Relaxed structures from a DFT study of Cu on Ga's site at the threading screw (c-type) dislocation in GaN (P63mc)

They can include metastable forms and reference structures, such as a clean host or a free molecule. Learned potentials proposed many of the starting structures, and made any amorphous part.

The defect in the dipole's cell (CuGa335N336, charge +2), relaxed in r2SCAN with forces of up to 0.10 eV/Å left:
672
Lattice="17.5781 -19.2567 2.5678 20.6375 19.2567 -2.5087 0 0 10.3674" pbc="T T T"
N 15.368 13.299 -1.366
N 16.962 10.535 -1.33
N 23.307 10.568 -1.313
N 24.887 13.335 -1.3
N 20.134 10.553 -1.244
N 18.533 13.315 -1.178
N 21.71 13.328 -1.161
N 23.28 16.097 -0.992
Ga 13.752 8.683 -0.909
Ga 26.519 8.744 -0.907
N 20.099 16.087 -0.939
Ga 15.344 11.44 -0.784
Ga 15.351 5.941 -0.659
Ga 24.921 6.006 -0.7
Ga 16.943 8.696 -0.681
Ga 23.326 8.735 -0.679
Ga 24.92 11.484 -0.743
Ga 20.137 8.715 -0.602
Ga 18.533 11.456 -0.612
Ga 21.726 11.473 -0.6
Ga 16.929 14.201 -0.551
Ga 18.549 5.958 -0.515
Ga 21.741 5.973 -0.525
Ga 20.121 14.213 -0.453
Ga 23.314 14.225 -0.513
Ga 23.355 3.232 -0.365
N 4.243 3.236 -0.25
Ga 16.965 3.208 -0.333
Ga 20.161 3.22 -0.288
Ga 18.511 16.954 -0.224
Ga 21.697 16.965 -0.222
Ga 12.202 0.461 0.013
Ga 15.395 0.465 -0.015
Ga 18.586 0.468 -0.003
Ga 21.777 0.479 0.004
Ga 24.978 0.484 -0.022
N 32.798 3.21 0.013
N 7.494 3.224 0.059
N 9.264 0.385 0.231
Ga 2.628 2.286 0.233
Ga 23.394 -2.276 0.393
Ga 5.825 2.283 0.352
Ga 34.452 2.266 0.399
N 28.255 -3.229 0.542
Ga 13.828 -2.28 0.474
N 9.054 5.942 0.504
N 31.236 5.98 0.462
N 29.604 3.235 0.627
Ga 26.587 -2.289 0.671
Ga 31.25 2.285 0.698
N 10.622 8.696 0.704
N 29.657 8.74 0.718
N 29.789 -5.974 0.841
Ga 24.975 -5.041 0.799
N 8.944 -3.139 0.766
N 10.743 3.207 0.806
Ga 32.874 5.039 0.846
N 7.424 -5.916 0.907
Ga 12.244 -5.015 0.898
Ga 10.633 -2.241 0.928
Ga 9.052 2.38 0.87
Ga 7.394 5.024 0.874
N 28.068 5.975 0.899
N 12.226 5.938 0.973
N 13.795 8.693 1.047
N 26.484 8.738 1.049
Ga 10.651 -7.756 1.129
Ga 26.561 -7.81 1.097
Ga 28.14 -5.058 1.232
N 31.361 -3.179 1.206
Ga 8.986 7.767 1.155
N 15.382 11.448 1.17
N 24.893 11.501 1.212
N 5.805 -3.158 1.308
N 26.521 3.169 1.294
Ga 29.714 5.058 1.297
N 15.379 5.917 1.297
N 24.913 5.954 1.255
N 16.965 8.689 1.274
N 23.314 8.722 1.275
N 18.547 11.466 1.341
Ga 9.06 -4.976 1.352
N 13.808 3.133 1.433
Ga 10.586 5.016 1.391
N 18.56 5.931 1.44
N 21.74 5.943 1.429
N 20.14 8.706 1.351
N 21.719 11.483 1.353
N 16.962 14.227 1.404
N 23.298 14.255 1.442
Ga 7.474 -7.758 1.484
Ga 29.737 -7.819 1.467
N 34.498 -3.17 1.546
Ga 12.166 7.775 1.543
Ga 28.114 7.82 1.522
N 20.125 14.239 1.5
Ga 29.707 -2.332 1.61
N 16.983 3.162 1.624
N 23.355 3.173 1.592
Ga 31.32 -5.068 1.721
N 7.159 -0.367 1.659
Ga 28.159 2.277 1.709
N 20.169 3.175 1.668
Ga 13.756 10.524 1.662
Ga 26.52 10.576 1.701
N 18.531 16.994 1.731
N 21.7 17.003 1.733
Ga 5.87 -5.024 1.775
N 4.155 -0.389 1.804
N 29.507 -0.302 1.799
N 28.386 0.264 1.762
Ga 26.541 5.065 1.784
Ga 15.35 7.775 1.843
Ga 24.932 7.816 1.829
Ga 7.392 -2.25 1.881
N 1.009 -0.408 1.856
N 32.852 -0.39 1.896
N 36.048 -0.413 1.933
N 15.421 0.393 1.941
N 24.989 0.393 1.94
Ga 13.757 5.021 1.867
Ga 16.948 10.524 1.9
Ga 23.331 10.564 1.917
Ga 15.36 13.255 1.867
Ga 24.923 13.324 1.928
N 12.254 0.288 1.968
N 18.6 0.415 1.953
N 21.788 0.42 1.961
Ga 12.233 2.217 2.048
Ga 18.547 7.788 1.994
Ga 21.74 7.804 1.99
Ga 20.138 10.545 1.987
Ga 16.956 5.037 2.092
Ga 23.345 5.057 2.062
Ga 18.538 13.283 2.052
Ga 21.728 13.303 2.068
Ga 4.242 -2.277 2.184
Ga 32.9 -2.31 2.199
N 2.613 2.35 2.188
Ga 20.152 5.049 2.152
Ga 23.316 16.059 2.235
N 15.383 -16.034 2.311
N 18.6 -16.027 2.253
N 17.022 -2.337 2.272
N 20.215 -2.329 2.26
Ga 8.803 0.342 2.307
Ga 15.387 2.285 2.311
Ga 24.951 2.308 2.251
N 5.802 2.379 2.302
Ga 20.123 16.04 2.29
N 13.839 -2.361 2.425
N 23.419 -2.333 2.352
Ga 18.572 2.298 2.388
Ga 21.76 2.307 2.383
N 34.431 2.337 2.357
N 16.998 -13.292 2.501
N 20.209 -13.289 2.51
N 18.617 -5.072 2.482
N 21.815 -5.07 2.538
N 13.79 -13.289 2.65
N 18.608 -10.551 2.604
N 17.012 -7.812 2.625
N 20.214 -7.811 2.617
N 15.421 -5.078 2.577
N 26.638 -2.395 2.64
Ga 2.596 0.462 2.589
Ga 5.713 0.473 2.582
N 23.425 -13.296 2.692
N 15.404 -10.55 2.678
N 21.815 -10.554 2.685
Ga 13.849 -0.46 2.745
Ga 17.01 -0.454 2.693
Ga 20.183 -0.449 2.697
Ga 23.347 -0.445 2.73
Ga 34.489 0.443 2.705
Ga 37.652 0.453 2.673
N 31.222 2.379 2.671
Ga 17.01 -16.974 2.807
N 13.814 -7.811 2.786
N 23.413 -7.814 2.762
N 12.232 -5.087 2.85
N 25.007 -5.077 2.755
Ga 26.429 -0.532 2.808
Ga 31.412 0.518 2.772
N 8.966 2.267 2.828
N 7.423 5.056 2.827
N 32.842 5.074 2.801
N 25.018 -10.558 2.922
N 12.203 -10.529 2.899
N 10.678 -2.419 2.888
Ga 18.614 -3.204 2.975
Ga 21.793 -3.202 3.018
Ga 4.201 3.21 2.976
Ga 15.418 -14.224 3.126
Ga 18.606 -14.223 3.06
Ga 21.792 -14.225 3.147
N 10.609 -7.764 3.086
N 26.606 -7.804 3.053
Ga 15.445 -3.209 3.06
Ga 10.721 -0.533 3.098
N 9.032 7.761 3.113
Ga 17.016 -11.47 3.234
Ga 20.2 -11.471 3.239
Ga 17.026 -5.961 3.199
Ga 20.203 -5.959 3.183
N 28.207 -5.054 3.19
Ga 24.968 -3.216 3.213
Ga 32.881 3.208 3.233
Ga 15.43 -8.715 3.335
Ga 18.611 -8.715 3.254
Ga 21.792 -8.719 3.326
Ga 23.378 -5.965 3.321
N 9.006 -4.986 3.312
Ga 7.378 3.174 3.271
N 29.634 5.028 3.254
Ga 13.829 -11.459 3.381
Ga 23.383 -11.477 3.405
N 29.785 -7.804 3.424
N 7.429 -7.748 3.441
Ga 13.853 -5.968 3.375
Ga 12.302 -3.236 3.355
N 10.63 4.967 3.353
Ga 24.972 -8.725 3.547
N 12.206 7.748 3.5
N 28.068 7.799 3.479
Ga 12.24 -8.692 3.56
Ga 26.553 -5.968 3.632
N 29.911 -2.378 3.552
N 13.787 10.526 3.618
Ga 10.654 -11.445 3.669
Ga 10.653 -5.925 3.715
N 31.395 -5.067 3.674
N 5.837 -4.976 3.733
N 27.959 2.197 3.707
N 26.47 5.031 3.736
Ga 8.98 5.915 3.728
Ga 31.29 5.957 3.687
N 26.483 10.57 3.656
Ga 28.183 -3.236 3.766
N 7.423 -2.169 3.84
Ga 29.624 3.203 3.834
N 13.801 4.983 3.824
N 15.379 7.762 3.798
N 24.897 7.801 3.783
N 15.358 13.312 3.82
Ga 9.062 -8.681 3.887
Ga 28.149 -8.73 3.885
N 18.553 7.78 3.947
N 21.726 7.793 3.943
Ga 10.572 8.684 3.931
Ga 29.7 8.732 3.945
N 16.957 10.54 3.854
N 20.132 10.555 3.94
N 23.308 10.565 3.871
N 24.887 13.334 3.884
Ga 9.076 -3.16 3.971
N 12.247 2.175 3.993
Ga 10.568 3.132 3.998
N 16.973 5.01 4.047
N 23.312 5.031 4.016
N 18.529 13.319 4.007
N 21.709 13.328 4.023
Ga 29.743 -5.989 4.069
Ga 7.474 -5.921 4.135
N 4.245 -2.231 4.14
N 20.146 5.025 4.105
Ga 28.105 5.983 4.132
N 32.968 -2.269 4.151
N 24.874 2.261 4.201
Ga 12.157 5.922 4.2
N 20.096 16.088 4.246
N 23.279 16.097 4.192
N 15.391 2.245 4.265
N 18.568 2.262 4.343
N 21.737 2.27 4.337
Ga 13.75 8.688 4.275
Ga 26.518 8.737 4.278
Ga 31.376 -3.302 4.45
Ga 15.339 11.449 4.4
Ga 24.92 11.482 4.441
Ga 5.89 -3.172 4.533
Ga 29.842 -0.731 4.52
N 2.636 0.501 4.542
N 5.844 0.534 4.514
Ga 26.496 3.246 4.506
Ga 15.348 5.944 4.524
Ga 24.921 5.99 4.482
Ga 16.941 8.7 4.503
Ga 23.327 8.731 4.504
N 16.985 -0.491 4.648
N 37.665 0.491 4.628
Ga 20.135 8.717 4.581
Ga 18.531 11.459 4.572
Ga 21.726 11.472 4.583
Ga 16.923 14.207 4.635
N 13.781 -0.508 4.702
N 20.168 -0.485 4.651
N 23.324 -0.485 4.683
N 26.407 -0.493 4.729
N 31.349 0.41 4.718
N 34.498 0.485 4.661
Ga 13.748 3.195 4.656
Ga 18.545 5.962 4.669
Ga 21.736 5.978 4.658
Ga 20.119 14.214 4.731
Ga 23.314 14.225 4.671
N 16.995 -16.919 4.763
Ga 34.523 -3.24 4.774
Ga 23.327 3.242 4.821
N 18.603 -3.228 4.929
Ga 7.504 -0.403 4.897
Ga 27.991 0.534 4.865
N 4.246 3.237 4.933
Ga 16.959 3.21 4.851
Ga 20.148 3.224 4.896
N 18.6 -14.177 5.013
N 15.396 -3.23 5.016
N 21.806 -3.229 4.974
Ga 4.254 -0.449 5.037
Ga 18.505 16.956 4.962
Ga 21.695 16.965 4.963
N 15.399 -14.183 5.08
N 21.799 -14.169 5.1
N 20.212 -5.968 5.137
Ga 1.056 -0.462 5.086
Ga 32.948 -0.52 5.134
N 10.465 -0.404 5.08
N 17.003 -11.444 5.187
N 20.206 -11.442 5.192
N 18.609 -8.706 5.207
N 17.006 -5.967 5.153
N 25.006 -3.233 5.168
Ga 36.096 -0.477 5.164
Ga 12.2 0.461 5.197
Ga 15.389 0.466 5.169
Ga 18.571 0.469 5.182
Ga 21.737 0.482 5.194
Ga 24.87 0.518 5.18
N 7.496 3.225 5.242
N 32.825 3.226 5.19
N 13.801 -11.442 5.335
N 15.403 -8.703 5.289
N 21.813 -8.711 5.28
N 13.796 -5.959 5.331
N 23.416 -5.974 5.277
N 12.167 -3.202 5.318
N 23.41 -11.454 5.359
N 9.264 0.385 5.415
Ga 2.633 2.287 5.416
Ga 15.419 -16.055 5.537
Ga 18.601 -16.05 5.48
N 12.197 -8.696 5.516
N 25.014 -8.725 5.503
Ga 17.008 -2.284 5.502
Ga 20.191 -2.282 5.488
Ga 5.827 2.283 5.536
N 10.606 -11.458 5.625
N 26.613 -5.967 5.588
Ga 23.368 -2.273 5.577
Ga 34.474 2.271 5.581
N 31.239 5.977 5.643
Ga 17.013 -13.3 5.73
Ga 20.194 -13.299 5.739
N 10.588 -5.928 5.675
Ga 18.609 -5.037 5.712
N 28.234 -3.181 5.718
Ga 13.826 -2.282 5.658
N 9.055 5.943 5.688
Ga 18.607 -10.546 5.834
N 9.017 -8.692 5.843
N 28.196 -8.734 5.842
Ga 20.202 -7.793 5.847
Ga 15.426 -5.036 5.808
Ga 21.791 -5.039 5.768
Ga 26.533 -2.271 5.832
N 29.59 3.22 5.783
Ga 13.834 -13.294 5.875
Ga 23.377 -13.309 5.918
Ga 21.791 -10.551 5.915
Ga 15.425 -10.542 5.907
Ga 17.018 -7.79 5.856
Ga 31.281 2.315 5.863
N 10.621 8.697 5.887
N 29.656 8.739 5.901
Ga 13.833 -7.784 6.016
Ga 23.384 -7.801 5.992
N 29.781 -5.96 6.023
Ga 24.964 -5.041 5.989
N 8.944 -3.14 5.95
N 10.743 3.208 5.99
Ga 32.885 5.047 6.031
Ga 24.977 -10.567 6.149
Ga 12.239 -10.534 6.126
N 7.424 -5.919 6.091
Ga 12.242 -5.018 6.082
Ga 10.632 -2.242 6.112
Ga 9.053 2.38 6.054
Ga 7.394 5.024 6.057
N 28.064 5.975 6.085
N 12.226 5.939 6.156
N 13.793 8.695 6.23
N 26.483 8.739 6.232
Ga 10.648 -7.761 6.313
Ga 26.56 -7.805 6.279
Ga 8.985 7.767 6.339
Ga 28.133 -5.033 6.402
N 31.322 -3.144 6.401
N 24.901 5.965 6.435
N 15.377 11.455 6.353
N 24.892 11.502 6.396
Ga 9.059 -4.978 6.536
N 5.805 -3.159 6.492
N 26.485 3.192 6.457
Ga 29.719 5.061 6.465
N 15.378 5.918 6.481
N 16.962 8.692 6.457
N 20.137 8.709 6.535
N 23.31 8.727 6.457
N 18.543 11.471 6.525
N 21.716 11.486 6.537
N 13.807 3.133 6.617
Ga 10.586 5.016 6.575
N 18.558 5.933 6.624
N 21.736 5.947 6.614
N 16.952 14.236 6.588
N 23.296 14.257 6.626
Ga 7.473 -7.762 6.668
Ga 29.733 -7.809 6.65
N 34.489 -3.162 6.732
Ga 12.165 7.776 6.726
Ga 28.114 7.822 6.707
N 20.12 14.242 6.684
Ga 29.664 -2.242 6.822
N 7.159 -0.368 6.842
N 16.982 3.163 6.808
N 23.345 3.179 6.78
Ga 13.754 10.526 6.845
Ga 31.305 -5.048 6.904
N 28.179 0.414 6.874
Ga 28.144 2.377 6.935
N 20.165 3.176 6.853
Ga 26.519 10.578 6.884
N 18.513 16.997 6.915
N 21.692 17.004 6.917
Ga 5.87 -5.026 6.959
N 1.01 -0.409 7.042
N 4.156 -0.389 6.988
Ga 26.525 5.075 6.956
Ga 15.349 7.776 7.026
Ga 24.927 7.823 7.012
Ga 15.35 13.264 7.047
Ga 7.391 -2.251 7.065
N 32.853 -0.374 7.1
N 36.048 -0.41 7.123
N 15.42 0.393 7.125
N 18.598 0.416 7.139
N 24.977 0.409 7.143
Ga 13.757 5.021 7.05
Ga 16.945 10.528 7.083
Ga 23.328 10.567 7.1
Ga 24.921 13.325 7.112
N 12.253 0.289 7.152
N 21.784 0.421 7.151
Ga 12.234 2.218 7.233
Ga 23.342 5.063 7.247
Ga 18.545 7.79 7.178
Ga 21.738 7.807 7.174
Ga 20.135 10.549 7.17
Ga 18.531 13.289 7.235
N 29.416 -0.24 7.285
Ga 16.955 5.038 7.276
Ga 20.15 5.05 7.336
Ga 21.724 13.306 7.252
N 18.607 -16.024 7.436
Ga 4.241 -2.278 7.368
N 20.212 -2.328 7.444
Ga 32.883 -2.299 7.383
N 2.615 2.35 7.372
Ga 24.951 2.322 7.438
Ga 23.31 16.061 7.419
N 15.397 -16.027 7.493
N 17.021 -2.337 7.456
N 23.41 -2.326 7.534
Ga 8.802 0.341 7.491
Ga 15.387 2.285 7.495
N 34.447 2.341 7.54
N 5.803 2.379 7.486
Ga 20.111 16.045 7.473
N 13.838 -2.361 7.609
Ga 18.571 2.298 7.573
Ga 21.758 2.308 7.567
N 17.002 -13.288 7.684
N 20.212 -13.287 7.694
N 18.616 -5.072 7.666
N 21.813 -5.067 7.722
N 13.796 -13.283 7.831
N 18.609 -10.55 7.787
N 17.013 -7.812 7.808
N 20.214 -7.81 7.8
N 15.42 -5.078 7.761
N 26.624 -2.332 7.804
Ga 2.596 0.461 7.774
Ga 5.713 0.473 7.766
N 31.259 2.427 7.839
N 23.426 -13.295 7.876
N 21.816 -10.551 7.869
N 15.406 -10.548 7.861
N 23.414 -7.807 7.946
N 25.007 -5.055 7.943
Ga 13.849 -0.459 7.929
Ga 17.01 -0.454 7.877
Ga 20.185 -0.448 7.882
Ga 23.366 -0.437 7.913
Ga 26.566 -0.426 7.922
Ga 34.481 0.449 7.899
Ga 37.651 0.454 7.86
Ga 31.361 0.558 7.901
Ga 17.02 -16.972 7.99
N 13.814 -7.81 7.969
N 12.231 -5.087 8.034
N 8.967 2.267 8.012
N 7.423 5.055 8.011
N 32.858 5.089 7.986
N 25.017 -10.559 8.105
N 12.203 -10.529 8.081
N 10.677 -2.419 8.072
Ga 18.609 -14.221 8.243
N 26.601 -7.807 8.234
Ga 15.444 -3.208 8.244
Ga 18.614 -3.203 8.158
Ga 21.794 -3.197 8.202
Ga 4.202 3.21 8.16
Ga 15.424 -14.219 8.309
Ga 21.793 -14.224 8.331
N 10.608 -7.765 8.269
Ga 10.721 -0.533 8.282
N 9.032 7.759 8.296
Ga 17.018 -11.468 8.417
Ga 20.201 -11.469 8.423
Ga 18.612 -8.714 8.438
Ga 17.026 -5.96 8.382
Ga 20.204 -5.957 8.366
N 28.19 -5.065 8.359
Ga 24.977 -3.179 8.391
Ga 32.908 3.222 8.419
N 29.672 5.094 8.421
Ga 15.431 -8.714 8.519
Ga 21.793 -8.716 8.509
Ga 23.38 -5.956 8.504
N 9.005 -4.986 8.496
Ga 12.301 -3.236 8.539
Ga 7.378 3.174 8.455
N 10.631 4.966 8.537
Ga 13.832 -11.456 8.564
Ga 23.383 -11.477 8.589
N 29.781 -7.801 8.606
N 7.428 -7.747 8.625
Ga 13.853 -5.967 8.558
Ga 12.24 -8.691 8.742
Ga 24.969 -8.727 8.731
N 12.207 7.745 8.684
N 28.072 7.816 8.662
Ga 10.655 -11.443 8.849
Ga 26.542 -5.974 8.812
N 29.832 -2.391 8.783
N 28.066 2.453 8.842
N 13.791 10.52 8.801
N 26.484 10.575 8.84
Ga 10.652 -5.924 8.899
N 31.379 -5.052 8.854
N 5.835 -4.976 8.917
Ga 28.128 -3.263 8.945
N 26.47 5.077 8.912
Ga 8.981 5.914 8.912
Ga 31.315 5.993 8.87
N 7.421 -2.169 9.024
Ga 29.727 3.295 9.033
N 13.803 4.982 9.008
N 15.381 7.759 8.981
N 24.895 7.814 8.966
Ga 9.061 -8.68 9.07
Ga 28.146 -8.73 9.068
N 18.556 7.777 9.131
N 21.729 7.791 9.127
Ga 10.572 8.681 9.115
Ga 29.706 8.742 9.129
Ga 9.075 -3.16 9.155
N 12.249 2.175 9.178
Ga 10.57 3.131 9.182
N 16.977 5.008 9.231
N 23.323 5.028 9.202
Ga 29.735 -5.986 9.252
Ga 7.473 -5.921 9.318
N 32.931 -2.259 9.33
N 4.241 -2.231 9.324
Ga 29.587 -0.587 9.292
N 20.152 5.021 9.289
Ga 28.119 6.002 9.309
N 15.395 2.245 9.449
N 24.935 2.267 9.395
Ga 12.158 5.92 9.384
N 18.578 2.262 9.527
N 21.759 2.268 9.521
Ga 31.339 -3.286 9.635
Ga 5.888 -3.171 9.717
N 2.626 0.499 9.727
N 5.84 0.533 9.699
Cu 27.744 0.857 9.727
Ga 26.53 3.316 9.701
N 16.995 -0.489 9.832
N 20.194 -0.482 9.837
N 37.637 0.488 9.814
Ga 13.752 3.194 9.84
N 17.002 -16.919 9.947
N 13.785 -0.506 9.886
N 23.392 -0.481 9.869
N 31.143 0.401 9.888
N 34.418 0.477 9.852
Ga 34.498 -3.227 9.956
N 26.605 -0.546 9.971
N 18.611 -3.225 10.113
Ga 7.502 -0.403 10.081
N 18.603 -14.177 10.197
N 15.4 -3.228 10.2
N 21.822 -3.223 10.159
Ga 4.248 -0.449 10.221
N 15.406 -14.18 10.264
N 21.8 -14.17 10.284
N 17.01 -5.964 10.336
N 20.217 -5.965 10.321
Ga 1.039 -0.46 10.269
Ga 32.818 -0.51 10.297
Ga 36.051 -0.474 10.343
N 10.465 -0.403 10.263
N 17.007 -11.441 10.371
N 20.208 -11.441 10.376
N 18.611 -8.704 10.391
N 25.04 -3.224 10.354
N 23.411 -11.455 10.543
N 13.808 -11.434 10.518
N 15.407 -8.7 10.472
N 21.815 -8.709 10.463
N 13.799 -5.954 10.514
N 23.422 -5.971 10.46
N 12.169 -3.2 10.502
Ga 15.428 -16.053 10.721
Ga 18.604 -16.05 10.664
N 12.202 -8.686 10.698
N 25.015 -8.728 10.687
Ga 17.013 -2.283 10.685
Ga 20.202 -2.28 10.671
N 10.619 -11.432 10.805
N 26.618 -5.977 10.771
Ga 17.018 -13.298 10.914
Ga 20.196 -13.298 10.923
N 10.589 -5.924 10.858
Ga 18.612 -5.035 10.896
Ga 18.609 -10.544 11.018
N 9.019 -8.684 11.026
N 28.197 -8.739 11.025
Ga 17.021 -7.788 11.039
Ga 20.204 -7.791 11.031
Ga 15.429 -5.033 10.991
Ga 21.797 -5.036 10.951
Ga 13.847 -13.285 11.06
Ga 23.378 -13.31 11.102
Ga 21.793 -10.55 11.098
Ga 15.43 -10.538 11.092
Ga 13.837 -7.779 11.2
Ga 23.387 -7.8 11.175
Ga 24.977 -10.568 11.333
Ga 12.249 -10.52 11.311
